DFT results

RPBE predicts that a single Cu adatom at a B step (with a triangular microfacet), with Bi in every second site of its edge, of Cu(111) (remark: the adatom is metastable, as it's lower once it enters or rearranges the surface; the adatom is partly embedded, or the surface buckles under it; the added element's arrangement is assumed) has an E_step − E_terrace (adatom at the lower step edge) of -0.395 eV.